First-principles data

Q: What does MACE-MPA-0 (machine-learned potential) give for cubic Ba₂LaSbO₆ (space group Fm-3m) (lattice parameters set to Ba₂HoSbO₆ values)?
A: The lowest q = 0 optical phonon frequency ν_opt (minus sign if imaginary) is -129.1 cm⁻¹.

Q: What does PBEsol give for In5P2As3 (space group I-4m2)?
A: The lowest q = 0 optical phonon frequency ν_opt (minus sign if imaginary) is 43.20 cm⁻¹, the average κL at 300 K is 19.43 W/mK, the in-plane (⊥ c) lattice thermal conductivity at 300 K is 21.95 W/mK and the average lattice thermal conductivity of the isotopically pure crystal at 300 K is 19.46 W/mK.

Task: estimate the PBEsol result for IrCu3 (space group P63/mmc).
Answer: lowest q = 0 optical phonon frequency ν_opt (minus sign if imaginary) 59.98 cm⁻¹, phonon contribution to the basal-plane electrical resistivity at 300 K 16.69 μΩ-cm, phonon contribution to the c-axis resistivity at 300 K 17.55 μΩ-cm, EPC constant λ 0.262 and electron mean free path λ (300 K) 5.880 nm

Q: What does PET-OMat-S (machine-learned potential) give for Zr2Pt2GaAs (space group I-42d)?
A: The lowest q = 0 optical phonon frequency ν_opt (minus sign if imaginary) is 88.94 cm⁻¹, the average κL at 300 K is 8.909 W/mK, the in-plane (⊥ c) lattice thermal conductivity at 300 K is 9.274 W/mK, the c-axis lattice thermal conductivity at 300 K is 8.179 W/mK and the average lattice thermal conductivity of the isotopically pure crystal at 300 K is 9.050 W/mK.

Q: What does PET-MAD-S 1.6 (machine-learned potential) give for orthorhombic LaPd (space group Cmcm)?
A: The lowest q = 0 optical phonon frequency ν_opt (minus sign if imaginary) is 56.18 cm⁻¹.

Q: What does PBEsol give for CaB2HfO6 (space group R-3c) (-2.4% biaxial strain in the (0001) plane)?
A: The lowest q = 0 optical phonon frequency ν_opt (minus sign if imaginary) is 46.48 cm⁻¹, the one-third of the trace of the high-frequency dielectric tensor is 3.425, the isotropically averaged refractive index n(λ → ∞) is 1.851 and the birefringence Δn (ne − no) is -0.105.

Task: estimate the PBEsol result for cubic Co₂GaGe (space group Fm-3m) (+4.5% (001) biaxial strain).
Answer: lowest q = 0 optical phonon frequency ν_opt (minus sign if imaginary) 127.7 cm⁻¹

Q: What does PBEsol give for monoclinic RbNa₂Sc₃Se₆ (space group Cm)?
A: The lowest q = 0 optical phonon frequency ν_opt (minus sign if imaginary) is 79.97 cm⁻¹.

Task: estimate the r2SCAN result for tetragonal Ga₂AlBP₄ (space group P-42m) (lattice parameters set to Ga₂AlBAs₄ values).
Answer: lowest q = 0 optical phonon frequency ν_opt (minus sign if imaginary) 118.7 cm⁻¹

Q: What does rVV10 give for rhombohedral Na₂RuBr₆ (space group R-3)?
A: The lowest q = 0 optical phonon frequency ν_opt (minus sign if imaginary) is 35.75 cm⁻¹.

Task: estimate the r2SCAN+D3(BJ) result for 2H-WS2 (space group P63/mmc) (+2.25% shear strain between [0001] and [1-100]).
Answer: lowest q = 0 optical phonon frequency ν_opt (minus sign if imaginary) 24.42 cm⁻¹

Q: What does optB88-vdW give for cubic PdGe (space group P2₁3) (under an applied pressure of 10 GPa)?
A: The lowest q = 0 optical phonon frequency ν_opt (minus sign if imaginary) is 64.92 cm⁻¹.

Task: estimate the PET-OMat-S (machine-learned potential) result for rock-salt GaTe (-2% [111] uniaxial strain).
Answer: lowest q = 0 optical phonon frequency ν_opt (minus sign if imaginary) 72.70 cm⁻¹

Q: What does PBEsol give for WMoPt4 (space group P4/mmm) (+2.4% uniaxial strain along [001])?
A: The lowest q = 0 optical phonon frequency ν_opt (minus sign if imaginary) is 41.46 cm⁻¹.

Task: estimate the r2SCAN result for CdSiCl6 (space group R-3).
Answer: lowest q = 0 optical phonon frequency ν_opt (minus sign if imaginary) 70.85 cm⁻¹, one-third of the trace of the high-frequency dielectric tensor 3.685, isotropically averaged refractive index n(λ → ∞) 1.920 and birefringence Δn (ne − no) 0.045

Q: What does PBEsol give for tetragonal Ni₅Au (space group P4/mmm)?
A: The lowest q = 0 optical phonon frequency ν_opt (minus sign if imaginary) is 78.85 cm⁻¹.

Task: estimate the HSE06 result for rhombohedral BaIrNiCu (space group R3m).
Answer: lowest q = 0 optical phonon frequency ν_opt (minus sign if imaginary) 45.90 cm⁻¹

Task: estimate the PET-OMat-S (machine-learned potential) result for GaAlP2 (space group R3m).
Answer: lowest q = 0 optical phonon frequency ν_opt (minus sign if imaginary) 69.72 cm⁻¹

Q: What does PBE0 give for orthorhombic LiHS (space group Ama2) (lattice parameters set to LiHSe values)?
A: The lowest q = 0 optical phonon frequency ν_opt (minus sign if imaginary) is 120.0 cm⁻¹.

Q: What does PBEsol give for cubic ScNiCoIn (space group F-43m)?
A: The lowest q = 0 optical phonon frequency ν_opt (minus sign if imaginary) is 158.2 cm⁻¹.

Q: What does PBEsol give for tetragonal CdPd₅As (space group P4/mmm)?
A: The lowest q = 0 optical phonon frequency ν_opt (minus sign if imaginary) is 90.52 cm⁻¹.

Q: What does PBEsol give for LaNiAl2 (space group Cmcm)?
A: The lowest q = 0 optical phonon frequency ν_opt (minus sign if imaginary) is 83.37 cm⁻¹, the EPC constant λ is 0.393 and the electron mean free path λ (300 K) is 5.982 nm.

Q: What does r2SCAN give for rhombohedral MgCu₄S₃Te₂ (space group R3m)?
A: The lowest q = 0 optical phonon frequency ν_opt (minus sign if imaginary) is 20.49 cm⁻¹.

Task: estimate the PET-OMAD-S (machine-learned potential) result for orthorhombic GaAlIn₂PAs₃ (space group Pmm2).
Answer: lowest q = 0 optical phonon frequency ν_opt (minus sign if imaginary) 50.26 cm⁻¹

Q: What does r2SCAN give for WZ InP?
A: The lowest q = 0 optical phonon frequency ν_opt (minus sign if imaginary) is 53.92 cm⁻¹.

Task: estimate the r2SCAN result for trigonal Sc₂AgGa₃ (space group P3m1).
Answer: lowest q = 0 optical phonon frequency ν_opt (minus sign if imaginary) 105.5 cm⁻¹

Q: What does PBEsol give for MgHg3Se4 (space group P-43m)?
A: The lowest q = 0 optical phonon frequency ν_opt (minus sign if imaginary) is 16.20 cm⁻¹.

Task: estimate the HSE06+D3 result for hexagonal TiClI₃ (space group P6₃mc) (under an applied pressure of 1.5 GPa).
Answer: lowest q = 0 optical phonon frequency ν_opt (minus sign if imaginary) 12.86 cm⁻¹

Task: estimate the PBEsol result for monoclinic Ca₂Au₃Ga (space group Cm).
Answer: lowest q = 0 optical phonon frequency ν_opt (minus sign if imaginary) 56.19 cm⁻¹, EPC constant λ 0.465 and electron mean free path λ (300 K) 6.279 nm

Task: estimate the HSE06 result for triclinic La₃AuS₆ (space group P-1).
Answer: lowest q = 0 optical phonon frequency ν_opt (minus sign if imaginary) 29.57 cm⁻¹

Task: estimate the r2SCAN result for orthorhombic Sn₃Si₆C (space group Imm2).
Answer: lowest q = 0 optical phonon frequency ν_opt (minus sign if imaginary) 58.63 cm⁻¹

Task: estimate the HSE06 result for tetragonal HfNi₃Zn₄ (space group I4/mmm).
Answer: lowest q = 0 optical phonon frequency ν_opt (minus sign if imaginary) -48.69 cm⁻¹